DFT results

formula	space group	method	remark	formation energy [eV/atom]
Ag5Zn3La2	No. 5	MACE-MPA-0 (machine-learned potential)	-	-0.21
InGa3PNBi2	No. 25	revTPSS	doubtful: it includes the strain energy of another functional's geometry	0.01
In2V3TiB2	No. 156	r2SCAN+D3(BJ)	-	-0.34
ZrHf2Se3Te3	No. 156	r²SCAN	doubtful: it includes the strain energy of another functional's geometry	-1.28
Ca8Te3SeF8	C2/m	mBEEF	doubtful: it includes the strain energy of another functional's geometry	-3.24
Cu3MoS4	No. 44	r²SCAN	-	-0.41
C16H11IO	No. 1	rVV10	-	-0.12
Zn3Au5	No. 123	r²SCAN	-	-0.18
Al4In2YGd	No. 123	MACE-MPA-0 (machine-learned potential)	-	-0.38
AlCu5NiRu	No. 25	LAK	doubtful: it includes the strain energy of another functional's geometry	0.02
GaIn3AlN5	R3m	SevenNet-0 (machine-learned potential)	-	-0.27
NbGa4Se8	No. 12	N12	doubtful: it includes the strain energy of another functional's geometry	-0.47